Compound	System	Functional	Remark	Result
a-Si3N4 with 4.3 NH2/nm² and 4.3 NH/nm²	reaction WF6 → WF5* + F* at a full inhibitor layer of acetylacetone (enol) (bound by Hacac + NH2* → C5H7O2* + NH3; 3.4 per nm²), 1.16 nm² cell	rev-vdW-DF2//r2SCAN+rVV10	not checked against measurements; from a constrained structure, not a true saddle; its edge-sharing tetrahedra may be unusually reactive; its electronic state is in doubt; one patch of a glass that a learned potential made; the slab has a lower form	activation barrier (from the adsorbed state) 1.69 eV
otherwise H-terminated Si(001)-(2×1)	reaction Si2H6(g) → Si2H5* + H* (dissociative adsorption) at the two atoms of one dimer (bare Si and bare Si), 2.36 nm² cell	HSE06-D3(BJ)//r2SCAN+rVV10 with a CCSD(T) cluster correction	r2SCAN+rVV10 missed its lab check on barriers	activation barrier (from the adsorbed state) 0.25 eV; transition-state energy (relative to the separated reactants) -0.20 eV; reverse barrier 2.37 eV; overall barrier (largest rise from any state to a later one) 0.25 eV